First-principles data

At the transition-state theory on optB88-vdW//r2SCAN+rVV10 level, the reaction O-H* + Ru(tmm)(CO)3 → O-Ru(CO)3(tmm·H)* (Ru(tmm)(CO)3 = tricarbonyl(trimethylenemethane)ruthenium) at a full inhibitor layer of bis(dimethylamino)dimethylsilane (bound by SiMe2(NMe2)2 + H* → SiC4H12N* + C2H7N; 1.7 per nm²) on amorphous HfO2 with 6.7 OH per nm² (1.19 nm² cell, gas at 10 Pa) (remark: not checked against measurements; one patch of a glass that a learned potential made; the product can fall back, so it assumes a further step that takes 1 s; with estimated vibrations) shows a log10 of the net rate per site in s⁻¹ at 150 °C, ignoring competing reactions of -26.4, a log10 of the net rate per site in s⁻¹ at 250 °C, ignoring competing reactions of -24.1 and a log10 of the net rate per site in s⁻¹ at 350 °C, ignoring competing reactions of -22.6. At the transition-state theory on ωB97M-V//r2SCAN+rVV10 level, the reaction O-H* + Mo(NtBu)2(NMe2)2 → O-Mo(NtBu)2(NMe2)* + HNMe2 (Mo(NtBu)2(NMe2)2 = bis(tert-butylimido)bis(dimethylamido)molybdenum) at a full inhibitor layer of trimethoxy(propyl)silane (bound by Si(nPr)(OMe)3 + H* → SiC5H13O2* + CH4O; 2.8 per nm²), less one molecule per cell, on amorphous SiO2 with 4.1×10¹⁴ OH/cm² (1.45 nm² slab cell, gas phase at 10 Pa) (remark: not checked against measurements; one patch of a glass that a learned potential made; the slab has a lower form; with estimated vibrations) shows a log10 of the net rate per site in s⁻¹ at 150 °C, ignoring competing reactions of -2.6, a log10 of the net rate per site in s⁻¹ at 250 °C, ignoring competing reactions of -3.2 and a log10 of the net rate per site in s⁻¹ at 350 °C, ignoring competing reactions of -3.6. According to transition-state theory on optB88-vdW//r2SCAN+rVV10, the reaction RuO4 → RuO3* + O* at a full inhibitor layer of bis(dimethylamino)dimethylsilane (bound by SiMe2(NMe2)2 → SiC6H17N2* + ½ H2; 1.9 per nm²) on bare ruthenium(0001) (1.57 nm² slab cell, gas phase at 10 Pa) (remark: not checked against measurements; from a constrained structure, not a true saddle; other bonds change too; the adsorbed precursor is ionized, so this holds only at about one per cell; the inhibitors move aside, over an unknown barrier; with estimated vibrations) has a log10 of the net rate per site in s⁻¹ at 150 °C, ignoring competing reactions of 4.3, a log10 of the net rate per site in s⁻¹ at 250 °C, ignoring competing reactions of 4.3 and a log10 of the net rate per site in s⁻¹ at 350 °C, ignoring competing reactions of 4.2. At the transition-state theory on r2SCAN+rVV10 level, the reaction O-H* + RuCpEt(CO)2 → O-Ru(C5H5)(CO)2* + C2H6 (RuCpEt(CO)2 = dicarbonyl(cyclopentadienyl)(ethyl)ruthenium) on hydroxylated monoclinic ZrO2(-111), with 4.5 bridging OH per nm² (1.33 nm² cell, gas at 10 Pa) (remark: this method missed its lab check on sticking probabilities; the saddle may be that of another motion; with estimated vibrations) shows a log10 of the net rate per site in s⁻¹ at 150 °C, ignoring competing reactions of -11.7, a log10 of the net rate per site in s⁻¹ at 250 °C, ignoring competing reactions of -9.6, a log10 of the net rate per site in s⁻¹ at 350 °C, ignoring competing reactions of -8.2 and a log10 of the net rate per site in s⁻¹ at 450 °C, ignoring competing reactions of -7.1. According to transition-state theory on r2SCAN+rVV10, the reaction RuO4 → RuO3* + O* on bare tungsten(110) (1.13 nm² slab cell, gas phase at 10 Pa) (remark: this method missed its lab check on sticking probabilities; a higher saddle may lie on the way; a lower, reacted state exists; an upper limit; no saddle was found; other bonds change too) has a log10 of the net rate per site in s⁻¹ at 150 °C, ignoring competing reactions of 4.3, a log10 of the net rate per site in s⁻¹ at 250 °C, ignoring competing reactions of 4.3, a log10 of the net rate per site in s⁻¹ at 350 °C, ignoring competing reactions of 4.2 and a log10 of the net rate per site in s⁻¹ at 450 °C, ignoring competing reactions of 4.2. According to transition-state theory on r2SCAN+rVV10, the reaction MoF6 → MoF5* + F* at a full inhibitor layer of ethanol (bound by EtOH + OH* → C2H5O* + H2O; 5.4 per nm²), less one molecule per cell, on amorphous Al2O3 with 7.2×10¹⁴ OH/cm² (1.11 nm² slab cell, gas phase at 10 Pa) (remark: not checked against measurements; one patch of a glass that a learned potential made; other bonds change too; the product can fall back, so it assumes a further step that takes 1 s; the slab has a lower form; with estimated vibrations) has a log10 of the net rate per site in s⁻¹ at 250 °C, ignoring competing reactions of -6.3, a log10 of the net rate per site in s⁻¹ at 400 °C, ignoring competing reactions of -6.1 and a log10 of the net rate per site in s⁻¹ at 550 °C, ignoring competing reactions of -7.3. At the transition-state theory on optB88-vdW//r2SCAN+rVV10 level, the reaction HfCl4 → HfCl3* + Cl* at a full inhibitor layer of butylphosphonic acid (bound by BuPO3H2 → PC4H10O3* + ½ H2; 5.9 per nm²) on bare molybdenum(110) (1.54 nm² slab cell, gas phase at 10 Pa) (remark: not checked against measurements; a higher saddle may lie on the way; a product has no bond to the surface, and might desorb; an inhibitor lifts off the surface, over an unknown barrier; from a constrained structure, not a true saddle; includes a rearrangement of the surface; the inhibitors move aside, over an unknown barrier; the product can fall back, so it assumes a further step that takes 1 s; the top may be a constrained point on the way into the layer; with estimated vibrations) shows a log10 of the net rate per site in s⁻¹ at 150 °C, ignoring competing reactions of -12.7, a log10 of the net rate per site in s⁻¹ at 250 °C, ignoring competing reactions of -10.4 and a log10 of the net rate per site in s⁻¹ at 350 °C, ignoring competing reactions of -10.4. At the transition-state theory on rev-vdW-DF2//r2SCAN+rVV10 level, the reaction RuO4 → RuO3* + O* at a full inhibitor layer of isopropanol (bound by iPrOH → C3H7O* + ½ H2; 5.0 per nm²), less one molecule per cell, on clean (100)-oriented TiN surface (1.78 nm² slab cell, gas phase at 10 Pa) (remark: not checked against measurements; from a constrained structure, not a true saddle; its electronic state is in doubt; other bonds change too; with estimated vibrations) shows a log10 of the net rate per site in s⁻¹ at 150 °C, ignoring competing reactions of 4.3, a log10 of the net rate per site in s⁻¹ at 250 °C, ignoring competing reactions of 4.3 and a log10 of the net rate per site in s⁻¹ at 350 °C, ignoring competing reactions of 4.2.